| crystal | space group | case | functional | remark | result |
|---|---|---|---|---|---|
| NbTaTi2C3 | #11 | 2/2 superlattice | PET-OMAD-S (machine-learned potential) | - | GH 133.0 GPa; Young's modulus E in the Hill approximation 331.5 GPa; Hill-averaged Poisson ratio 0.246; longitudinal sound velocity vl (polycrystalline) 6.949 km/s; transverse sound velocity vt of the polycrystalline aggregate 4.032 km/s; ΘD (elastic) 585.8 K |
| SnPb3S2Te2 | #8 | - | DFT-LDA | doubtful: it includes the strain energy of another functional's geometry | heat of formation -0.5 eV per atom |
| Ta4W2TiAl | P4/mmm | 1 + 1 superlattice | r2SCAN meta-GGA | - | density 14.25 g/cm³; mean nearest-neighbor separation 2.789 angstrom; a 3.288 angstrom; length of lattice vector c 12.57 angstrom; mean bond length at the Al site for 14-fold coordination 2.969 angstrom; mean bond length at the Ti site for 14-fold coordination 3.045 angstrom |
| indium(I) sulfide (In2S) | #166 | - | optB86b-vdW | - | density of states within about 0.4 eV of the Fermi energy 0.331 states/eV per atom |
| AlAuNiZr | #164 | - | r2SCAN+rVV10 | - | calculated energy band gap 0.0 eV |
| molybdenum phosphide (MoP) | #62 | - | r2SCAN meta-GGA | doubtful: the average over energy may be far from the value at the Fermi level itself, and can even change the other way | density of states within about 0.4 eV of the Fermi energy 0.541 states/eV per atom |
| LaRuIrAsSi | P4mm | 2 + 2 superlattice | GGA-PBEsol | - | cell volume per atom 18 A^3/atom |
| Ru3AsP | #156 | 1/1 superlattice | PET-OMAD-S (machine-learned potential) | - | incompressibility 211 GPa |
| MoTiCN | #164 | - | r2SCAN meta-GGA | - | cell volume per atom 10 A^3/atom |
| HfZrGa2Sn4 | Cmmm | 1 + 1 superlattice | r2SCAN meta-GGA | - | heat of formation -0.1 eV per atom |
| AlRu2Nb | #123 | - | HSE06 hybrid DFT | - | calculated energy band gap 0.0 eV |
| Zr2Hf2C2SeS | #187 | 3/3 superlattice | N12 | - | cell volume per atom 15 A^3/atom |
| Pd3Co | #194 | - | r2SCAN meta-GGA | doubtful: it includes the strain energy of another functional's geometry | heat of formation 0.0 eV per atom |
| Ru4Cu | #12 | - | DFT-LDA | doubtful: it includes the strain energy of another functional's geometry | heat of formation 0.2 eV per atom |
| AlB2-type zirconium diboride | - | - | MS2 | - | calculated energy band gap 0.0 eV |
| MoNbAs2 | #7 | 2/2 superlattice | GGA-PBEsol | - | density of states within about 0.4 eV of the Fermi energy 0.505 states/eV per atom; GH 101.2 GPa; Young's modulus E in the Hill approximation 257.6 GPa; Hill-averaged Poisson ratio 0.273; longitudinal sound velocity vl (polycrystalline) 6.161 km/s; transverse sound velocity vt of the polycrystalline aggregate 3.441 km/s |